Simulation summary

Task: estimate the transition-state theory on HSE06-D3(BJ)//r²SCAN+rVV10 result for MoCl5 adsorbed on a full inhibitor layer of benzoic acid (bound by PhCOOH + NH2* → C7H5O2* + NH3; 4.3 per nm²) on NH2/NH-terminated amorphous Si3N4 (4.3 NH2/nm², 4.3 NH/nm²) (1.16 nm² cell) (remark: not checked against measurements; its electronic state is in doubt; one patch of a glass that a learned potential made; the slab has a lower form; with estimated vibrations).
Answer: log10 of the rate coefficient for molecular desorption in s⁻¹ at 250 °C 12.5

Q: What does transition-state theory on optB88-vdW//r²SCAN+rVV10 give for bis(cyclopentadienyl)dihydridomolybdenum adsorbed on Si(100)-(2×1), with one H on each dimer atom (1.18 nm² cell) (remark: not checked against measurements)?
A: The log10 of the rate coefficient for molecular desorption in s⁻¹ at 150 °C is 10.5, the log10 of the rate coefficient for molecular desorption in s⁻¹ at 250 °C is 11.7, the log10 of the rate coefficient for molecular desorption in s⁻¹ at 350 °C is 12.6 and the log10 of the rate coefficient for molecular desorption in s⁻¹ at 450 °C is 13.1.

Q: What does transition-state theory on ωB97M-V//r²SCAN+rVV10 give for H2 adsorbed on amorphous TiO2 with 4.1 OH per nm², carrying the product of Mo(CO)6 → Mo(CO)5* + CO (1.46 nm² cell) (remark: not checked against measurements; one patch of a glass that a learned potential made)?
A: The log10 of the rate coefficient for molecular desorption in s⁻¹ at 150 °C is 12.5, the log10 of the rate coefficient for molecular desorption in s⁻¹ at 250 °C is 12.5, the log10 of the rate coefficient for molecular desorption in s⁻¹ at 350 °C is 12.5 and the log10 of the rate coefficient for molecular desorption in s⁻¹ at 450 °C is 12.5.

Task: estimate the transition-state theory on r²SCAN+rVV10 result for bis(tert-butylimido)bis(dimethylamido)molybdenum adsorbed on a full inhibitor layer of butylphosphonic acid (bound by BuPO3H2 → PC4H10O3* + ½ H2; 5.6 per nm²), less one molecule per cell, on bare TiN(100) slab (1.78 nm² cell) (remark: not checked against measurements; with estimated vibrations).
Answer: log10 of the rate coefficient for molecular desorption in s⁻¹ at 150 °C 12.5

Q: What does transition-state theory on optB88-vdW//r²SCAN+rVV10 give for an inhibitor layer of pyridine (bound by pyridine → pyridine*) on hydroxylated m-ZrO2(-111) with 4.5 × 10¹⁴ bridging OH/cm² (1.33 nm² cell, 0.8 molecules per nm²) (remark: r2SCAN+rVV10 missed its lab check on layers' densities and losses; this layer may not form)?
A: The log10 of the rate coefficient for molecular desorption in s⁻¹ at 150 °C is 4.3, the log10 of the rate coefficient for molecular desorption in s⁻¹ at 250 °C is 6.7, the log10 of the rate coefficient for molecular desorption in s⁻¹ at 350 °C is 8.4 and the log10 of the rate coefficient for molecular desorption in s⁻¹ at 450 °C is 9.5.

Task: estimate the transition-state theory on rev-vdW-DF2//r²SCAN+rVV10 result for tricarbonyl(trimethylenemethane)ruthenium adsorbed on a full inhibitor layer of (dimethylamino)trimethylsilane (bound by SiMe3(NMe2) → SiC3H9* + C2H6N*; 1.3 per nm²) on bare TiSi2 (C54) (001) (1.57 nm² cell) (remark: not checked against measurements; the slab has a lower form; with estimated vibrations).
Answer: log10 of the rate coefficient for molecular desorption in s⁻¹ at 150 °C 12.9

Q: What does transition-state theory on optB88-vdW//r²SCAN+rVV10 give for tetrakis(dimethylamido)molybdenum adsorbed on a full inhibitor layer of aniline (bound by aniline + OH* → C6H6N* + H2O; 4.5 per nm²) on amorphous Al2O3 surface with an OH density of 7.2 nm⁻² (1.11 nm² cell) (remark: not checked against measurements; one patch of a glass that a learned potential made; the slab has a lower form; with estimated vibrations)?
A: The log10 of the rate coefficient for molecular desorption in s⁻¹ at 150 °C is 9.5, the log10 of the rate coefficient for molecular desorption in s⁻¹ at 250 °C is 11.3 and the log10 of the rate coefficient for molecular desorption in s⁻¹ at 350 °C is 12.5.

Task: estimate the transition-state theory on r²SCAN+rVV10 result for tricarbonyl(1,3-cyclohexadiene)ruthenium adsorbed on a full inhibitor layer of 3-hexyne (bound by hexyne → C6H9* + ½ H2; 3.2 per nm²), less one molecule per cell, on bare Ru(0001) surface (1.57 nm² cell) (remark: not checked against measurements; it binds more strongly between the inhibitors; with estimated vibrations).
Answer: log10 of the rate coefficient for molecular desorption in s⁻¹ at 150 °C 12.3

Q: What does transition-state theory on optB88-vdW//r²SCAN+rVV10 give for H2 adsorbed on amorphous SiO2 with 4.1 OH per nm², carrying the product of O-H* + Mo(C6H6)2 → O-Mo(C6H6)(C6H6·H)* (1.45 nm² cell) (remark: not checked against measurements; one patch of a glass that a learned potential made; the precursor's own reaction is doubtful; the slab has a lower form)?
A: The log10 of the rate coefficient for molecular desorption in s⁻¹ at 350 °C is 13.1 and the log10 of the rate coefficient for molecular desorption in s⁻¹ at 450 °C is 13.1.

Task: estimate the transition-state theory on r²SCAN+rVV10 result for HfCl4 adsorbed on a full inhibitor layer of butanethiol (bound by BuSH → C4H9S* + ½ H2; 6.1 per nm²), less one molecule per cell, on bare Co(0001) surface (1.47 nm² cell) (remark: not checked against measurements; with estimated vibrations).
Answer: log10 of the rate coefficient for molecular desorption in s⁻¹ at 150 °C 12.5

Q: What does transition-state theory on rev-vdW-DF2//r²SCAN+rVV10 give for H2 adsorbed on a full inhibitor layer of ethanethiol (bound by EtSH → C2H5S* + ½ H2; 6.1 per nm²) on bare Cu(111) surface (1.48 nm² cell) (remark: r2SCAN+rVV10 missed its lab check on layers' densities and losses)?
A: The log10 of the rate coefficient for molecular desorption in s⁻¹ at 150 °C is 11.6, the log10 of the rate coefficient for molecular desorption in s⁻¹ at 250 °C is 11.5, the log10 of the rate coefficient for molecular desorption in s⁻¹ at 350 °C is 11.4 and the log10 of the rate coefficient for molecular desorption in s⁻¹ at 450 °C is 11.3.

Q: What does transition-state theory on r²SCAN+rVV10 give for tetrakis(dimethylamido)hafnium adsorbed on a full inhibitor layer of hexamethyldisilazane (bound by SiMe3(NHSiMe3) → Si2C6H18N* + ½ H2; 2.0 per nm²) on bare W(110) surface (1.48 nm² cell) (remark: not checked against measurements; with estimated vibrations)?
A: The log10 of the rate coefficient for molecular desorption in s⁻¹ at 150 °C is 12.5.

Task: estimate the transition-state theory on optB88-vdW//r²SCAN+rVV10 result for bis(ethylcyclopentadienyl)ruthenium adsorbed on a full inhibitor layer of acetic acid (bound by AcOH + OH* → C2H3O2* + H2O; 5.7 per nm²) on wurtzite CoO(0001) with 5.7 bridging OH per nm² (a model of native cobalt oxide) (1.40 nm² cell) (remark: not checked against measurements; this method nearly closes the oxide's gap; with estimated vibrations).
Answer: log10 of the rate coefficient for molecular desorption in s⁻¹ at 150 °C 9.7, log10 of the rate coefficient for molecular desorption in s⁻¹ at 250 °C 11.4 and log10 of the rate coefficient for molecular desorption in s⁻¹ at 350 °C 12.5

Task: estimate the transition-state theory on rev-vdW-DF2//r²SCAN+rVV10 result for H2 adsorbed on a full inhibitor layer of methanethiol (bound by MeSH → CH3S* + ½ H2; 7.8 per nm²) on bare Mo(110) surface (1.54 nm² cell) (remark: r2SCAN+rVV10 missed its lab check on layers' densities and losses).
Answer: log10 of the rate coefficient for molecular desorption in s⁻¹ at 150 °C 12.0, log10 of the rate coefficient for molecular desorption in s⁻¹ at 250 °C 11.9, log10 of the rate coefficient for molecular desorption in s⁻¹ at 350 °C 11.8 and log10 of the rate coefficient for molecular desorption in s⁻¹ at 450 °C 11.8

Q: What does transition-state theory on r²SCAN+rVV10 give for tricarbonyl(trimethylenemethane)ruthenium adsorbed on a full inhibitor layer of ethanol (bound by EtOH + OH* → C2H5O* + H2O; 4.7 per nm²) on amorphous Ta2O5 surface with an OH density of 4.7 nm⁻² (1.27 nm² cell) (remark: not checked against measurements; one patch of a glass that a learned potential made; the slab has a lower form; with estimated vibrations)?
A: The log10 of the rate coefficient for molecular desorption in s⁻¹ at 150 °C is 12.6.

Q: What does transition-state theory on rev-vdW-DF2//r²SCAN+rVV10 give for HfCl4 adsorbed on a full inhibitor layer of 3-hexyne (bound by hexyne → C6H9* + ½ H2; 3.0 per nm²) on bare Pt(111) surface (1.67 nm² cell) (remark: not checked against measurements; with estimated vibrations)?
A: The log10 of the rate coefficient for molecular desorption in s⁻¹ at 150 °C is 12.6.

Q: What does transition-state theory on HSE06-D3(BJ)//r²SCAN+rVV10 give for MoO2Cl2 adsorbed on a full inhibitor layer of ethanol (bound by EtOH + OH* → C2H5O* + H2O; 5.9 per nm²) on amorphous HfO2 surface with an OH density of 6.7 nm⁻² (1.19 nm² cell) (remark: not checked against measurements; one patch of a glass that a learned potential made; with estimated vibrations)?
A: The log10 of the rate coefficient for molecular desorption in s⁻¹ at 250 °C is 10.7, the log10 of the rate coefficient for molecular desorption in s⁻¹ at 400 °C is 12.0 and the log10 of the rate coefficient for molecular desorption in s⁻¹ at 550 °C is 12.8.